Formula & Symmetry & Functional & Result \\
\hline
Cl1 Cu6 Ir1 O8 & Fm-3m & r2SCAN+U & absolute local spin moment on Cu including SOC 0.64 Bohr magnetons \\
Ba2La2CoW2O12 & R-3m & r2SCAN+U & absolute local spin moment on Co including SOC 2.60 Bohr magnetons; total m$_s$ (with SOC) 3.00 μB per formula unit \\
Hf1 S8 Ti4 & R-3m & DFT-r2SCAN & absolute local spin moment on Ti including SOC 0.23 Bohr magnetons; total m$_s$ (with SOC) 0.72 μB per formula unit \\
Br4 O1 Tl1 U1 & C2/m & r2SCAN+rVV10 & absolute local spin moment on U including SOC 0.86 Bohr magnetons \\